Calculated properties

compound & symmetry & method & shear modulus [GPa] & Young's modulus [GPa] & Poisson ratio & density [g/cm³] & hydrostatic bulk modulus [GPa] & universal anisotropy index \\
\hline
Y2MoCoSi2C & Cm & DFT-r2SCAN & 63.5 & 163 & 0.29 & 5.75 & 127 & 1.0 \\
RbMoCl$_6$ & Cm, #8 & r2SCAN+U+rVV10 & 5.5 & 14.5 & 0.32 & 2.81 & 12.9 & 2.5 \\
La$_6$ZnBi$_2$ & P$\bar{6}$2m, #189 & r2SCAN+rVV10 & 22.3 & 57.3 & 0.29 & 7.24 & 44.8 & 0.25 \\
HoNiGa & Pnma, #62 & DFT-r2SCAN & 29.3 & 80.1 & 0.37 & 9.34 & 101 & 1.5 \\
YTiGe3 & P63/mmc & DFT-r2SCAN & 56.1 & 142 & 0.27 & 6.11 & 101 & 0.04 \\
SrPtSb$_2$ & P2$_1$/m, #11 & r2SCAN+rVV10 & 23.2 & 62.8 & 0.35 & 8.22 & 70.5 & 0.20 \\
Cr2C & Pnnm & DFT-r2SCAN & 107 & 251 & 0.18 & 6.06 & 126 & 0.23 \\
NbNiRu & Amm2, #38 & DFT-r2SCAN & 93.3 & 248 & 0.33 & 10 & 244 & 0.46 \\
Y$_2$Co$_2$SiC & Immm, #71 & DFT-r2SCAN & 51.4 & 136 & 0.32 & 5.63 & 121 & 1.9 \\
Sc$_2$NiPtSb$_2$ & Pm, #6 & DFT-r2SCAN & 65.2 & 165 & 0.27 & 8.09 & 117 & 0.02 \\
LaAgO$_3$ & Pbcm, #57 & DFT-r2SCAN & 49.5 & 129 & 0.31 & 6.53 & 109 & 0.48 \\
BiFeIrO6 & P-31c & r2SCAN+U & 78.3 & 203 & 0.30 & 8.78 & 157 & 0.65 \\
V$_3$Ru$_2$Pt$_3$ & Immm, #71 & DFT-r2SCAN & 116 & 298 & 0.29 & 13.8 & 234 & 0.90 \\
HfZrZn$_2$Ga$_2$ & P$\bar{3}$m1, #164 & DFT-r2SCAN & 85.9 & 210 & 0.22 & 8.89 & 124 & 0.34 \\
BaEuMgSb$_2$ & Cmc2$_1$, #36 & r2SCAN+rVV10 & 23.4 & 57.7 & 0.23 & 5.43 & 34.0 & 0.72 \\
Sr3WN3 & P63/m & DFT-r2SCAN & 33.1 & 84.1 & 0.27 & 5.56 & 60.9 & 0.09 \\
CaMnO7P2 & P-1, triclinic & r2SCAN+U & 39.7 & 100 & 0.26 & 3.43 & 61.3 & 1.8 \\
Y$_6$RhAl$_2$ & P$\bar{6}$2m, #189 & DFT-r2SCAN & 25.7 & 67.1 & 0.31 & 4.74 & 57.4 & 0.37 \\
Ti$_6$AgBi & Amm2, #38 & DFT-r2SCAN & 38.9 & 104 & 0.34 & 6.91 & 106 & 0.41 \\
Zr$_3$Pt$_2$AuAl$_3$ & P$\bar{6}$2m, #189 & DFT-r2SCAN & 66.4 & 175 & 0.31 & 9.63 & 157 & 0.52 \\
BaLaPd$_4$In$_2$ & P$\bar{6}$m2, #187 & DFT-r2SCAN & 25.6 & 67.7 & 0.32 & 8.07 & 61.0 & 0.38 \\
Y$_9$Mg$_4$Co & P6$_3$/mmc, #194 & DFT-r2SCAN & 25.5 & 64.3 & 0.26 & 4.00 & 45.0 & 0.07 \\
Ba$_2$Tb$_2$Co$_4$O$_{11}$ & P2, #3 & r2SCAN+U & 74.8 & 193 & 0.29 & 7.32 & 152 & 0.32 \\
Ca$_6$Ag$_3$Si$_5$ & Cm, #8 & DFT-r2SCAN & 34.5 & 86.4 & 0.25 & 3.63 & 57.9 & 0.14 \\